Calculated properties

1. bare AlN(10-10), Cl atom (in Cl4Si2; bonded to Si, and to Al of the surface; one of 2 alike) of reacted Si2Cl6 (split into Cl4Si2 (on Al and N) and 2 × Cl (on Al)), coverage 1.08 per nm²: r2SCAN ΔSCF on r2SCAN+rVV10 geometries (remark: not checked against measurements; other products may be lower) core-level Cl 2p3/2 binding-energy shift (relative to Cl bonded to Si in gaseous Si2Cl6) -0.93 eV, initial-state part of the Cl 2p3/2 shift (relative to Cl bonded to Si in gaseous Si2Cl6) 0.48 eV, final-state (screening) part of the Cl 2p3/2 shift (relative to Cl bonded to Si in gaseous Si2Cl6) -1.41 eV
2. (110) surface of tungsten with a 2×1 superstructure of oxygen in threefold hollows at half-monolayer coverage, Cl atom (in Cl3Hf; bonded to Hf, and to 2 W of the surface) of the adsorbed product of the step HfCl4 → HfCl3* + Cl*, 0.88 nm⁻² coverage: r2SCAN ΔSCF on r2SCAN+rVV10 geometries (remark: not checked against measurements; the product may have lower forms) core-level Cl 2p3/2 binding-energy shift (relative to Cl bonded to Hf in gaseous HfCl4, after adding the adsorbate-free surface's work function) -2.09 eV, initial-state part of the Cl 2p3/2 shift (relative to Cl bonded to Hf in gaseous HfCl4, after adding the adsorbate-free surface's work function) 0.53 eV, final-state (screening) part of the Cl 2p3/2 shift (relative to Cl bonded to Hf in gaseous HfCl4, after adding the adsorbate-free surface's work function) -2.62 eV
3. hydroxylated m-ZrO2(-111) slab with 4.5 bridge-bonded OH per nm² of surface, Cl atom (bonded to Ta; accepting 2 H bonds from O; one of 3 alike) of intact adsorbed TaCl5, 0.75 nm⁻² coverage: r2SCAN ΔSCF on r2SCAN+rVV10 geometries (remark: not checked against measurements; a bond of the surface opens) core-level Cl 2p3/2 binding-energy shift (relative to Cl bonded to Ta in gaseous TaCl5, a mean over 5 such atoms) -2.29 eV, initial-state part of the Cl 2p3/2 shift (relative to Cl bonded to Ta in gaseous TaCl5, a mean over 5 such atoms) -1.29 eV, final-state (screening) part of the Cl 2p3/2 shift (relative to Cl bonded to Ta in gaseous TaCl5, a mean over 5 such atoms) -1.00 eV
4. bare Cu(111), Cl atom (in Cl4Ta; bonded to Ta) of the adsorbed product of the step TaCl5 → TaCl4* + Cl*, coverage 1.14 per nm²: RPBE ΔSCF on r2SCAN+rVV10 geometries (remark: not checked against measurements; the product may have lower forms) core-level Cl 2p3/2 binding-energy shift (relative to Cl bonded to Ta in gaseous TaCl5, a mean over 5 such atoms, after adding the adsorbate-free surface's work function) -2.55 eV
5. Pd(111) (clean surface), Cl atom (bonded to 3 Pd of the surface) of reacted HCl (split into Cl (on Pd) and H (on Pd)), 0.95 nm⁻² coverage: r2SCAN ΔSCF on r2SCAN+rVV10 geometries (remark: not checked against measurements; other products may be lower) core-level Cl 2p3/2 binding-energy shift (relative to Cl bonded to H in gaseous HCl, after adding the adsorbate-free surface's work function) -4.17 eV, initial-state part of the Cl 2p3/2 shift (relative to Cl bonded to H in gaseous HCl, after adding the adsorbate-free surface's work function) 0.57 eV, final-state (screening) part of the Cl 2p3/2 shift (relative to Cl bonded to H in gaseous HCl, after adding the adsorbate-free surface's work function) -4.74 eV
6. Ru(0001) (clean surface), Cl atom (bonded to Nb) of intact adsorbed NbCl5, 0.99 nm⁻² coverage: PBEsol ΔSCF on r2SCAN+rVV10 geometries (remark: not checked against measurements; a charge-transfer final state, so the main line may lie higher) core-level Cl 2p3/2 binding-energy shift (relative to Cl bonded to Nb in gaseous NbCl5, a mean over 5 such atoms, after adding the adsorbate-free surface's work function) -3.11 eV
7. am-HfO2 with a surface OH concentration of 6.7 per nm², Cl atom (bonded to Si; one of 2 alike) of intact adsorbed SiCl2, 0.84 nm⁻² coverage: HSE06 ΔSCF on r2SCAN+rVV10 geometries (remark: not checked against measurements; one small patch, and a learned potential made the glass; a bond of the surface opens) core-level Cl 2p3/2 binding-energy shift (relative to Cl bonded to Si in gaseous SiCl2) -3.20 eV
8. OH-terminated α-cristobalite SiO2(101) bearing 4.9 single Si–OH groups per square nanometer, Cl atom (in Cl3V; bonded to V; accepting an H bond from O; one of 2 alike) of the adsorbed product of the step O-H* + VCl4 → O-VCl3* + HCl, 0.61 nm⁻² coverage: HSE06 ΔSCF on r2SCAN+rVV10 geometries (remark: not checked against measurements; the product may have lower forms) core-level Cl 2p3/2 binding-energy shift (relative to Cl bonded to H in gaseous HCl) -2.72 eV
9. clean Si(111)-(2×2) adatom–rest-atom surface, Cl atom (in BCl2; bonded to B; one of 2 alike) of reacted BCl3 (split into BCl2 (on Si) and Cl (on Si)), 0.65 nm⁻² coverage: HSE06 ΔSCF on r2SCAN+rVV10 geometries (remark: not checked against measurements; the real surface's full reconstruction is left out; other products may be lower; less sure, as electrons probably drifted into a level that the hole pulls down) core-level Cl 2p3/2 binding-energy shift (relative to Cl bonded to B in gaseous BCl3) -2.28 eV
10. Ta(110) (clean surface), Cl atom (in Cl3Hf; bonded to Hf) of the adsorbed product of the step HfCl4 → HfCl3* + Cl*, 0.81 nm⁻² coverage: PBEsol ΔSCF on r2SCAN+rVV10 geometries (remark: not checked against measurements; the product may have lower forms; a charge-transfer final state, so the main line may lie higher) core-level Cl 2p3/2 binding-energy shift (relative to Cl bonded to Hf in gaseous HfCl4, after adding the adsorbate-free surface's work function) -2.38 eV
11. β-Ga2O3 (010) surface without adsorbates, Cl atom (bonded to Hf; Cl-Hf 2.31 Å) of intact adsorbed HfCl4, 0.73 nm⁻² coverage: HSE06 ΔSCF on r2SCAN+rVV10 geometries (remark: not checked against measurements; the surface is metastable, as it has a lower form; at best metastable, as a reacted form is lower; a bond of the surface opens) core-level Cl 2p3/2 binding-energy shift (relative to Cl bonded to Hf in gaseous HfCl4) -1.59 eV
12. hydroxylated α-Al2O3(0001) termination with 15.3 μ-OH/nm², Cl atom (in Cl4W; bonded to W; accepting 2 H bonds from O; one of 4 alike) of the adsorbed product of the step O-H* + WCl5 → O-WCl4* + HCl, 0.73 nm⁻² coverage: PBEsol ΔSCF on r2SCAN+rVV10 geometries (remark: not checked against measurements; the product may have lower forms) core-level Cl 2p3/2 binding-energy shift (relative to Cl bonded to H in gaseous HCl) -4.03 eV